DFT-r2SCAN gives an extra Ni atom in hydrogenated amorphous silicon, with 10% H (Fermi level at mid-gap) (remark: not checked against measurements; a learned potential made the glass) a most stable charge state of 0.00 e. HSE06 on r2SCAN geometries predicts that a Ga atom (bonded to 5 O at 1.88 to 2.06 Å) in a-Ga-Zn-O (cation ratio Ga:Zn = 5:1) (pristine, quenched model 3) (remark: such values missed their lab check; a learned potential made the glass) has a quadrupole coupling C_Q of ⁷¹Ga of 20.8 MHz. rev-vdW-DF2 gives the band of the bend of OH bonded to two Hf (the 2nd highest in wavenumber of 4 such; one mode per cell) at the reacting site after the step O-H* + MoO2Cl2 → O-MoO2Cl* + HCl on a-HfO$_2$ with 6.7 surface OH sites per nm² (1.2 nm² per periodic cell) (remark: such values missed their lab check in r2SCAN+rVV10; one small patch, and a learned potential made the glass; the product may have lower forms) a harmonic wavenumber of 791 cm-1. ωB97M-V/SMD//B3LYP-D4 predicts that the INT2 structure on the aqueous-phase pathway for Ga–N scission of Ga(OH)F(H$_2$O)-NHGa(OH)$_2$(H$_2$O) (a molecular model of GaN) by the HF$_2$⁻ anion (3 further explicit waters, etchant at 1 mol/L, a path on which the metal first binds the new group; at this point: with the bond whole and a new group other than water on the metal) has a Ga-N Wiberg bond order (bond to the leaving group) of 0.46, an intrinsic atomic orbital charge on the central Ga of 1.34 e and an intrinsic atomic orbital charge on the leaving N of -0.94 e. r2SCAN on PBEsol geometries predicts that random substitution of rhodium by sulfur in metallic rhodium (Rh) (Fm$\bar{3}$m) (concentration of 2.9 per 100 host sites) (remark: not fully relaxed) has a rough share of the projected density of states at the Fermi level (on Rh) of 100 % and a rough share of the projected density of states at the Fermi level (on S) of 0.0 %. DLPNO-CCSD(T)/CBS//B3LYP-D4 plus ωB97M-V/SMD solvation gives the aqueous cleavage of the Si-Si bond of Si(OH)3-SiH2PH2 (a cluster model of phosphorus-doped silicon) by HF (3 extra explicit H2O, [etchant] = 1 M, associative pathway) (remark: this method missed its lab check; the change with temperature is unreliable) a log10 of the Eyring rate per bond in s⁻¹ (80 °C, 1 mol/L of etchant) of -1.5. r2SCAN+rVV10 predicts that ZnS in the flat-layer P6_3/mmc-type hexagonal structure (planarity imposed), 41.7% of cation sites occupied by Cd (zero external stress, random alloy modelled by one Zn$_{28}$Cd$_{20}$S$_{48}$ SQS) (remark: not checked against measurements) has an energy relative to the wurtzite phase of 273.3 meV per formula unit. binary-encounter-Bethe (BEB) theory on G0W0 levels//ωB97X-D3(BJ) predicts that gaseous Sn(SiH3)2 (name: bis(silyl)tin) (remark: not checked against measurements) has an electron energy at the peak of the ionization cross section of 52 eV. rev-vdW-DF2 predicts that an adlayer of C2H5 on Al/Cu-terminated θ-CuAl2(101) (1.41 nm² cell) has a work function (7.1 per nm²) of 3.96 eV and a mean Bader charge per adsorbate (7.1 per nm²) of -0.66 e. DFT-PBEsol gives the band of the Mo-Cl stretch of Cl bonded to Mo (one mode per cell) at the reacting site after the step MoO2Cl2 → MoO2Cl* + Cl* on bare InP(110) (1.5 nm² cell) (remark: the product may have lower forms) a harmonic wavenumber of 447 cm-1. r2SCAN ΔSCF on r2SCAN+rVV10 geometries predicts that a surface Si atom (bonded to 4 Si; 1.1 Å below the adsorbate-free surface's top heavy atom; one of 2 alike) beside reacted AlMe2Cl (split into CH3AlCl (on Si) and CH3 (on Si)) on bare 2×2 adatom–rest-atom reconstructed (111) face of Si (adsorbate coverage of 0.65 per nm²) (remark: its lab check passed, but had no case like this; the real surface's full reconstruction is left out; other products may be lower) has a core-level Si 2p3/2 binding energy (from the vacuum level of the adsorbate-free surface, calibrated to one measured line) of 104.13 eV, a core-level Si 2p3/2 binding-energy shift (relative to the substrate's own line) of 0.05 eV, an initial-state part of the Si 2p3/2 shift (relative to the substrate's own line) of 0.05 eV and a final-state (screening) part of the Si 2p3/2 shift (relative to the substrate's own line) of 0.00 eV. RPBE//rev-vdW-DF2 predicts that the reaction CH2CHCHCH* → CH2CHCCH* + H* on Ir(100) (remark: not checked against measurements) has a reaction energy (each species adsorbed separately) of -0.26 eV. r2SCAN on r2SCAN+rVV10 geometries gives the reaction Si-H + NH3 → Si-NH2 + H2 of one molecule with one Si-H bond in H$_{12}$Si$_{108}$ model of a-Si:H with 10% H (average of 3 typical bonds) (remark: the same calculation in r2SCAN+rVV10 missed its lab check on reaction energies; a learned potential made the glass; some cells of the glass have a lower form) a reaction energy (from the free gas and the empty glass, with the by-product removed to the gas, negative if favourable) of 0.03 eV. ωB97X-D3(BJ) predicts that the gas-phase oxidative addition CoCl2 + Si2H6 → Co(SiH3)2Cl2 has a Hirshfeld charge on the Co in the first reactant of 0.44 e, a Si-Si distance (reacting bond in the second reactant) of 2.33 Å, a Si-Si Mayer bond order (reacting bond in the second reactant) of 0.95 and a Hirshfeld charge on the Si at the reaction site in the second reactant of 0.2 e. PBEsol on r2SCAN+rVV10 geometries gives the TiC/o-HfO$_2$/TiC stack in short circuit ((001)-oriented Pca2_1 film, Ti-terminated (111) electrodes) (thickness: 8 cation planes, electrodes: TiC (B1) strained to the film, model: abrupt single-domain, P reference: cubic fluorite) (remark: the same calculation in r2SCAN+rVV10 missed its lab check; includes any change in the interface's bonding) a change in the electron barrier on polarization switching (pointing away from the electrode minus toward it) of 0.43 eV. optB88-vdW//rev-vdW-DF2 predicts that scission of surface-bound CH$_3$NC(CH$_3$)(O)NCH$_3$ into surface-bound CH$_3$NC(CH$_3$)O and CH$_3$N on Cu(111) (remark: the same calculation in rev-vdW-DF2 missed its lab check) has an activation barrier from the adsorbed reactant of 0.30 eV.